Calculations on electrons as charge carriers in MgZrPt2Sb2 (No. 122) with r2SCAN with spin–orbit coupling (remark: The undoped crystal's own electrons and holes change the coefficient by 10 μV/K or more up to 10¹⁸ per cm³ at 600 K and up to 10¹⁹ at 900 K, and the second set's often at heavier doping and lower temperature too. Those values, of which some even have their sign reversed, hang on the gap, and on giving electrons and holes the same relaxation time. HSE06 gives these bands a gap of 0.46 eV) yield a Seebeck coefficient at 600 K (doping 1e+18 per cm³) of -142 μV/K, a Seebeck coefficient at 600 K (doping 1e+19 per cm³) of -192 μV/K, a Seebeck coefficient at 600 K (doping 1e+20 per cm³) of -115 μV/K and a Seebeck coefficient at 600 K (doping 1e+21 per cm³) of -104 μV/K.
With r2SCAN with spin–orbit coupling, we obtain for electrons in Ca2OTe (P4/nmm) a Seebeck coefficient at 600 K (doping 1e+18 per cm³) of -482 μV/K, a Seebeck coefficient at 600 K (doping 1e+19 per cm³) of -287 μV/K and a Seebeck coefficient at 600 K (doping 1e+20 per cm³) of -116 μV/K.
With HSE06 with spin–orbit coupling, we obtain for electrons in Li2UMo2O10 (P-1) (remark: The electrons are so heavy that they may hop rather than move in bands, which the calculation assumes) a Seebeck coefficient at 600 K (doping 1e+18 per cm³) of -771 μV/K, a Seebeck coefficient at 600 K (doping 1e+19 per cm³) of -573 μV/K, a Seebeck coefficient at 600 K (doping 1e+20 per cm³) of -374 μV/K and a Seebeck coefficient at 600 K (doping 1e+21 per cm³) of -168 μV/K.
With HSE06 with spin–orbit coupling, we obtain for holes in SrCF (C2/m) (remark: The holes are so heavy that they may hop rather than move in bands, which the calculation assumes) a Seebeck coefficient at 600 K (doping 1e+18 per cm³) of 851 μV/K, a Seebeck coefficient at 600 K (doping 1e+19 per cm³) of 653 μV/K, a Seebeck coefficient at 600 K (doping 1e+20 per cm³) of 454 μV/K and a Seebeck coefficient at 600 K (doping 1e+21 per cm³) of 254 μV/K.